Calculated properties

* amorphous InGaZnO4 with a low mass density of 5.24 g cm⁻³, O atom (bonded to 2 Ga and 1 Zn; 3.92 Å from the defect) at interstitial H (charge -1; as H on metal; nearest metals Zn at 1.7 Å, Zn at 1.8 Å, Zn at 3.5 Å, Ga at 3.6 Å and In at 3.7 Å): LAK on r2SCAN geometries (remark: such values missed their lab check; a learned potential made the glass; usually not the lowest form at this charge; includes a lasting rearrangement of the glass) ¹⁷O quadrupolar coupling constant C_Q 3.74 MHz
* amorphous Ga-Zn oxide (Ga:Zn = 1:2), O atom (neighbours Ga at 1.93 Å (which has 4 O), Ga at 1.97 Å (4 O), Zn at 2.05 Å (4 O), Ga at 2.08 Å (4 O); 2.69 Å from the defect) at an O vacancy (charge +2; the missing O was bonded to 2 Ga and 2 Zn; nearest metals Ga at 2.1 Å, Zn at 2.4 Å, Zn at 2.8 Å, Ga at 3.0 Å and Zn at 3.4 Å): HSE06 on r2SCAN geometries (remark: such values missed their lab check; a learned potential made the glass; includes a lasting rearrangement of the glass) ¹⁷O quadrupolar coupling constant C_Q -2.53 MHz, EFG tensor asymmetry 0.59
* amorphous phase of In-Ga-Zn-O with 1:3:2 cation stoichiometry, O atom (bonded to 1 In, 1 Ga and 1 Zn at 1.81 to 2.09 Å), defect-free, quenched sample 4: r2SCAN with semicore states (remark: such values missed their lab check; a learned potential made the glass) ¹⁷O quadrupolar coupling constant C_Q 5.00 MHz
* amorphous In-Ga oxide (In:Ga = 3:1), O atom (neighbours In at 2.10 Å (which has 5 O), In at 2.16 Å (5 O), In at 2.22 Å (6 O); 3.62 Å from the defect) at an O vacancy holding one H (charge -1; as H on metal; the missing O was bonded to 3 In and 1 Ga; nearest metals In at 2.0 Å, Ga at 2.1 Å, In at 2.5 Å, In at 3.3 Å and In at 3.6 Å): HSE06 on r2SCAN geometries (remark: such values missed their lab check; a learned potential made the glass; it may ionize in a larger cell; metals trap two of the electrons, and in HSE06 such forms are almost never as stable as charge +1; includes a lasting rearrangement of the glass) ¹⁷O quadrupolar coupling constant C_Q 3.00 MHz, EFG tensor asymmetry 0.63
* amorphous phase of In-Ga-Zn-O with 5:1:6 cation stoichiometry, O atom (bonded to 3 In and 1 Zn at 2.09 to 2.28 Å), defect-free, quenched sample 3: r2SCAN with semicore states (remark: such values missed their lab check; a learned potential made the glass) ¹⁷O quadrupolar coupling constant C_Q -1.17 MHz
* amorphous In-Ga-Zn oxide (In:Ga:Zn = 2:1:3), O atom (bonded to 2 In and 2 Zn; 3.06 Å from the defect) at an O vacancy holding one H (charge -1; as H on metal; the missing O was bonded to 1 In, 2 Ga and 1 Zn; nearest metals Ga at 1.3 Å, In at 1.7 Å, Zn at 2.7 Å, Ga at 3.1 Å and Zn at 3.3 Å): HSE06 on r2SCAN geometries (remark: such values missed their lab check; a learned potential made the glass; metals trap two of the electrons, and in HSE06 such forms are almost never as stable as charge +1; the sign means little, as η is near 1) ¹⁷O quadrupolar coupling constant C_Q -2.07 MHz
* amorphous phase of In-Ga-Zn-O with 4:1:1 cation stoichiometry, O atom (bonded to 4 In; 2.78 Å from the defect) at an O vacancy holding one H (charge -1; as H on metal; the missing O was bonded to 3 In and 1 Ga; nearest metals In at 2.2 Å, In at 2.2 Å, Ga at 2.6 Å, In at 2.9 Å and In at 3.0 Å): HSE06 on r2SCAN geometries (remark: such values missed their lab check; a learned potential made the glass; metals trap two of the electrons, and in HSE06 such forms are almost never as stable as charge +1; includes a lasting rearrangement of the glass) ¹⁷O quadrupolar coupling constant C_Q 2.75 MHz
* In2O3 (amorphous), O atom (bonded to 3 In; 3.51 Å from the defect) at an O vacancy holding one H (charge -1; as H on metal; the missing O was bonded to 3 In; nearest metals In at 2.1 Å, In at 2.4 Å, In at 2.5 Å, In at 3.2 Å and In at 3.6 Å): HSE06 on r2SCAN geometries (remark: such values missed their lab check; a learned potential made the glass; it may ionize in a larger cell; metals trap two of the electrons, and in HSE06 such forms are almost never as stable as charge +1; includes a lasting rearrangement of the glass) ¹⁷O quadrupolar coupling constant C_Q 4.90 MHz
* amorphous In-Ga-Zn oxide (In:Ga:Zn = 5:1:3), O atom (bonded to 2 In and 2 Zn; 3.86 Å from the defect) at interstitial H (charge -1; as H on metal; nearest metals Zn at 1.7 Å, Ga at 1.7 Å, Zn at 2.8 Å, Zn at 2.9 Å and Ga at 3.1 Å): HSE06 on r2SCAN geometries (remark: such values missed their lab check; a learned potential made the glass; usually not the lowest form at this charge; includes a lasting rearrangement of the glass) ¹⁷O quadrupolar coupling constant C_Q 2.68 MHz
* amorphous phase of In-Ga-Zn-O with 3:1:2 cation stoichiometry, O atom (bonded to 2 In and 1 Zn at 1.88 to 2.07 Å), defect-free, quenched sample 4: r2SCAN with semicore states (remark: such values missed their lab check; a learned potential made the glass) ¹⁷O quadrupolar coupling constant C_Q 5.05 MHz
* amorphous In-Ga-Zn oxide (In:Ga:Zn = 2:2:1), O atom (bonded to 1 In, 1 Ga and 1 Zn; 3.82 Å from the defect) at interstitial H (charge -1; as H on metal; nearest metals Ga at 1.6 Å, In at 2.5 Å, Zn at 3.3 Å, Zn at 3.3 Å and In at 3.3 Å): HSE06 on r2SCAN geometries (remark: such values missed their lab check; a learned potential made the glass; usually not the lowest form at this charge) ¹⁷O quadrupolar coupling constant C_Q 4.66 MHz